Simulation summary

According to HSE06, an O vacancy with added F near the interface of Al2O3 on In0.5Ga0.5As(110) (0.3 Å into the amorphous Al2O3 from interface 1, the upper (110) face of In0.5Ga0.5As against Al2O3) (remark: one site in one model; includes a wider rearrangement of the stack; the carrier is trapped on other atoms nearby; not checked against measurements) has a fluorine binding energy (positive when bound, relative to the free atom) for a charge-conserving reaction at q = +1 of 4.58 eV.

According to r2SCAN+rVV10, a Se vacancy with added F near the interface of amorphous Al2O3 on monolayer WSe2 (1.6 Å into the monolayer WSe2 from interface 1) (remark: one site in one model; not checked against measurements) has an atomic F binding energy (positive if bound), EF at the CBM of single-layer WSe2 of 6.04 eV.

At the r2SCAN level, tin on the indium site with added fluorine near the interface of a-HfO2 on a-In2O3 (in the amorphous In2O3, 0.3 Å away from interface 1) (remark: one site in one model; not checked against measurements) shows a fluorine binding energy (positive when bound, relative to the free atom) for a charge-conserving reaction at q = +1 of 2.48 eV.